Computed values

formula & symmetry & case & method & remark & result \\
\hline
orthorhombic silver iridium tungsten oxide (Ag₂IrWO₆) & #63 & - & r2SCAN & - & magnetization M 0.0 Bohr magnetons per atom \\
monoclinic Ni1 S6 Sb2 Sn1 & #14 & - & r2SCAN+rVV10 & - & ΔE_f -0.4 eV per atom \\
orthorhombic Al1 B3 Co1 H1 O8 & #42 & - & r2SCAN & - & ΔE_f -2.3 eV per atom \\
triclinic copper indium oxide (Cu₃InO₆) & #2 & - & r2SCAN & - & volume per atom 13 Å³/atom \\
monoclinic Al6 Ba3 La6 O35 Re4 Sr6 & #12 & - & r2SCAN & - & maximum on-site magnetic moment 1.14 Bohr magnetons; J_s 0.00 T; FM stabilisation energy against the most favourable competing order -368 meV per magnetic atom \\
orthorhombic calcium manganite & #62 & - & a study of an altermagnet's splitting in HSE06 (with r2SCAN's k-mesh correction) & from a coarse k-mesh & mean altermagnetic spin-splitting energy calculated with the HSE06 hybrid functional 0.027 eV \\
Co2RuSb4 & C2/m & - & r2SCAN+rVV10 & - & ΔE_f 0.0 eV per atom \\
triclinic copper mercury oxide (Cu₂HgO₄) & #2 & no spin & r2SCAN+rVV10 & - & ρ_calc 7.20 g cm⁻³; E_coh 3.43 eV per atom \\